Simulation summary

formula; system; method; remark; quadrupolar coupling constant of ⁹¹Zr [MHz]
monoclinic ZrO2; interstitial O, charge -1, spin 1/2, about C1 symmetry, nucleus: Zr with 7 O at 2.06 to 2.29 Å, 3.19 Å from the atom with the most spin; PBEsol on HSE06 geometries; "this charge is never the stable one; the sign means little, as η is near 1"; -20.6